First-principles data

compound  system  method  remark  result
amorphous 10:1:1 indium-gallium-zinc oxide  O atom (bonded to 4 In; 3.83 Å from the defect) at an O vacancy holding one H (charge -1; as H on metal; the missing O was bonded to 3 In and 1 Ga; nearest metals In at 1.8 Å, Ga at 1.9 Å, In at 2.4 Å, In at 2.8 Å and In at 3.4 Å)  LAK on r2SCAN geometries  such values missed their lab check; a learned potential made the glass; it may ionize in a larger cell; metals trap two of the electrons, and in HSE06 such forms are almost never as stable as charge +1  ¹⁷O C_Q 3.41 MHz
reaction Ru(acac)3* → Ru(acac)2* + acac* on Ru(0001) predosed with 5.7 NH per nm²  1.59 nm² cell, acac: acetylacetonate  harmonic transition-state theory on rev-vdW-DF2  this method missed its lab check on clean surfaces' barriers; the barrier may be far too high, as the path may not begin at the reactant's lowest pose; any barrier to entering the layer is left out; DFT didn't follow the whole path; may be too fast, as any rise to the separated fragments isn't counted  base-10 logarithm of the reaction probability per incident gas molecule at 300 °C, if not blocked by the layer 0.0
Ir(CO)3* fragmentation step giving Ir(CO)2* + CO* on an Ir(100) slab  -  rev-vdW-DF2  -  d_TS(Ir-C), breaking bond 2.49 Å; ν‡ (magnitude of the imaginary frequency, fixed slab) 128 cm^-1; Q_ads^TS (Bader, net) -0.07 e; ZPE correction to E_a,fwd -0.01 eV
amorphous In-Zn oxide (In:Zn = 2:1)  O atom (bonded to 1 In and 2 Zn; 2.60 Å from the defect) at an O vacancy holding one H (charge -1; as H on metal; the missing O was bonded to 2 In and 2 Zn; nearest metals Zn at 1.8 Å, In at 1.8 Å, Zn at 2.3 Å, In at 2.3 Å and Zn at 3.3 Å)  LAK on r2SCAN geometries  such values missed their lab check; a learned potential made the glass; the structure isn't a minimum in HSE06; it may ionize in a larger cell; metals trap two of the electrons, and in HSE06 such forms are almost never as stable as charge +1  ¹⁷O C_Q 3.40 MHz
non-crystalline SiC hydrogenated to 42 at.% H (cell formula Si40C44H60)  reaction Si-Si + HBr → Si-Br + H-Si of one molecule with one Si-Si bond, lowest obtained in a survey of bonds of the same type  rev-vdW-DF2 on r2SCAN+rVV10 geometries  barely checked against measurements; the glass is a bond-switching model; probably about 0.2 eV too low, to judge by coupled cluster on molecules  relative TS energy ΔE_TS (w.r.t. the gas-phase reactant and guest-free glass) 1.24 eV
amorphous gallium zinc oxide with an atomic Ga:Zn ratio of 1:5  O atom (bonded to 1 Ga and 2 Zn; 2.87 Å from the defect) at an O vacancy (charge +2; the missing O was bonded to 4 Zn; nearest metals Zn at 2.1 Å, Zn at 2.4 Å, Zn at 2.6 Å, Zn at 3.0 Å and Ga at 3.2 Å)  LAK on r2SCAN geometries  such values missed their lab check; a learned potential made the glass; includes a lasting rearrangement of the glass  ¹⁷O C_Q 3.92 MHz
Zr(cyclo[C(CH3)CHCCHCH]) adsorbed on Al-terminated D023-ZrAl3(110)  -  rev-vdW-DF2  -  q_Bader(ads) -0.07 e; adsorbate-induced work function change, one adsorbate per 1.47 nm² -0.29 eV; ω_max of the adsorbate (harmonic) 3124 cm^-1
β-Si3N4(10-10) with 4.5 NH2/nm² and 4.5 NH/nm²  band of the bend of NH bonded to two Si (mixed with the rock of CH3 bonded to N; 2 modes per cell) at the reacting site after the step N-H* + Hf(NMe2)4 → N-Hf(NMe2)3* + HNMe2, 1.3 nm² supercell  rev-vdW-DF2  not checked against measurements; the product may have lower forms  absolute IR intensity A per cell (E-field perpendicular to the surface) 1.3 km/mol
an NbOI2-type monolayer of NbOClBr (Cl and Br on alternate bridges, with the metals paired across Cl)  relaxed from a polar start  r2SCAN+rVV10  not checked against measurements  repeat distance along the metal-oxygen chains 3.867 Å; halogen-bridged lattice constant 6.873 Å; thickness measured from the bottom atomic plane to the top atomic plane 3.91 Å; metal dimerization, long minus short metal-metal distance across the halogen bridges 1.015 Å; 2D in-plane polarisation 136 pC/m; cation effective charge over the full polar displacement 9.8 e
monoclinic zirconia  N_{i} center, spin state with total moment 1 μB for defect charge 0 and 0 μB for defect charge -1, metastable form of the defect at charge 0  DD-r2SCAN  one charge is never the lowest (negative U); the host also self-traps holes; such values missed their lab check  vertical emission energy for radiative capture of a hole by the defect in charge state -1 1.34 eV; vertical optical transition energy for hole ionization at q = 0 4.47 eV
germanium  O_{i}–F_{i} complex, at the measured lattice, charge +1, Cs symmetry, local vibrational mode: the highest of 4, an asymmetric Ge-O-Ge stretch  DFT (r2SCAN)  -  kinetic energy distribution (KED) fraction for the O atom in the defect 0.89; fractional contribution to the mode kinetic energy from a Ge neighbour 1.76 Å away from the O of the defect 0.07; fractional contribution to the mode kinetic energy from a Ge neighbour 1.82 Å away from the O of the defect 0.03; angle between ⟨111⟩ and the displacement of the defect O atom 21 degrees
amorphous 2:3:1 indium-gallium-zinc oxide  O atom (neighbours Ga at 1.87 Å (which has 4 O), In at 2.09 Å (4 O), In at 2.14 Å (5 O); 2.57 Å from the defect) at an O vacancy with one H 3.3 Å away (charge 0; as H on metal; the missing O was bonded to 2 In, 1 Ga and 1 Zn; the metals nearest to the vacant site are In at 1.9 Å, In at 2.0 Å, In at 2.6 Å, In at 2.8 Å and Ga at 3.4 Å)  DFT (r2SCAN)  not checked against measurements; a learned potential made the glass; this form is never the stable one in HSE06  contact hyperfine parameter for O-17 -63.1 MHz; oxygen-17 principal hyperfine parameter A of smallest magnitude -48.9 MHz; principal value of A(¹⁷O) with the second-largest magnitude -49.1 MHz; largest-magnitude principal value of the ¹⁷O hyperfine tensor -91.4 MHz